Calculated properties

r2SCAN+rVV10 gives polar orthorhombic (Pca21) HfO2 with 25% Zr on the cation sites, the dopants filling adjacent cation planes in turn, normal to the a axis (uniform switching with interconversion of polar and spacer layers, Hf24Zr8O64 supercell, no external stress) (remark: not checked against measurements) an energy of the switched state relative to the initial state, with the dopant sites unchanged of 0.0 meV per formula unit and a ½ΔP on switching, c-axis component of 53.9 μC/cm2.
LDA on PBEsol geometries gives randomly placed interstitial C atoms in NiAl in Pm-3m (6.1 per 100 lattice sites, begun on the site that a DFT search chose) (remark: the interstitials may not be on their most stable site; many interstitials left their starting site; a cell changed shape, which a film might not allow; not fully relaxed) an electronic density of states at the Fermi energy, N(EF) of 0.36 states/(eV atom).
a mean-field microkinetic model on optB88-vdW//rev-vdW-DF2 (worse than guessing on published processes) predicts that thermal ALD of molybdenum films on Mo(110) from MoO2Br2, with O2 as the second reactant (doses: 10 Pa for 2 s then 100 Pa for 10 s, with 5 s purges) (remark: this model missed its lab check; saturation is unsure, as dense layers rebuild the surface; no growth of Mo, with solid MoO2 favoured; that may be false, as this functional puts deposition too far uphill) has a net growth per cycle (GPC) of Mo at 100 °C of 0.00 atoms/nm², a net growth per cycle (GPC) of Mo at 200 °C of 0.00 atoms/nm², a net growth per cycle (GPC) of Mo at 300 °C of 0.00 atoms/nm² and a net growth per cycle (GPC) of Mo at 400 °C of 0.00 atoms/nm².
DD-RSH-CAM gives a substitutional Gd impurity at the Zr site in ordered Hf0.5Zr0.5O2 in Cmmm (remark: a lower state may be missing; this method missed its lab check on levels) a PL band width W(300 K) for electron capture by the 0 state of 0.75 eV.
HSE predicts that vanadium on Mo's site beside O on S's site in free-standing monolayer 2H-MoS2 (remark: such values missed their lab check) has a (0/+) level relative to the valence band maximum of -0.16 eV, a (0/+) level's depth below the conduction band minimum of 2.38 eV, a vacuum-aligned ε(+1/0) of -6.53 eV, a (−/0) level relative to the valence band maximum of 0.88 eV, a (−/0) level's depth below the conduction band minimum of 1.34 eV and a vacuum-aligned ε(0/-1) of -5.50 eV.
LAK + Boltzmann transport predicts that Ru/Al(111) interface with fcc Al and a thin melt-quenched Ru layer (layer atom density 29 per nm², sample mean (N = 2), simulation cell area 111 Å²) (remark: the same calculation in r2SCAN missed its lab check; a learned potential made the layer; so thin a layer can crystallize, which makes the result depend on the cell) has a degree of diffuse electron scattering, 1 - p (0 when purely specular) of 0.912 and a slope of film resistivity versus inverse thickness per surface, thick-film limit of 8.82 μΩ cm nm.
LAK on r2SCAN geometries predicts that an In atom (bonded to 6 O at 2.05 to 2.49 Å) in amorphous In-Ga-Zn-O (In:Ga:Zn = 1:2:1) (non-defective cell, melt-quench realization 4) (remark: such values missed their lab check, which had only other elements; a learned potential made the glass) has an indium-115 quadrupolar coupling C_Q of 202 MHz.
r²SCAN gives a freestanding 0.77 nm thick membrane with (100) surface orientation, made of NiSi (nickel monosilicide) in Pnma (conduction along [010] at 300 K, partitioned by atomic-sphere projection weights, slab of 12 atomic layers cleaved to leave Si 0.87 Å above the underlying Ni plane on each face, ordered array of 5.4 H adatoms per nm² on the upper face) a proportion of the total ballistic conductance G_bal in atomic plane 12 from the top (a plane of silicon) of 5.8 %.